Computed values

## W4S5Se3 (space group P3m1)
GFN1-xTB (tight binding) results
remark: doubtful: it relaxed to a cell whose proportions differ from the given one's by over 8%; without LO-TO splitting
highest-frequency Γ mode without LO–TO splitting: 444 cm^-1

## TiOs2Sn (space group Fm-3m), on the lattice of TiOs2Ge
HSE results
remark: without LO-TO splitting
highest-frequency Γ mode without LO–TO splitting: 291 cm^-1

## WIn2PO8 (space group Cmmm)
HSE results
remark: without LO-TO splitting
highest-frequency Γ mode without LO–TO splitting: 879 cm^-1

## kesterite-type SnCu2MgSe4, under +4.5% shear between [110] and [001]
GGA-PBEsol results
remark: without LO-TO splitting
highest-frequency Γ mode without LO–TO splitting: 281 cm^-1